First-principles data

| Crystal | Space group | System | Theory | Remark | ΔE_sub [eV] |
|---|---|---|---|---|---|
| Nb6FeSn2 | P31m | As substituting for Sn, 1 in 6 | r2SCAN+SOC | doubtful: it includes the strain energy of another functional's geometry | -1.51 |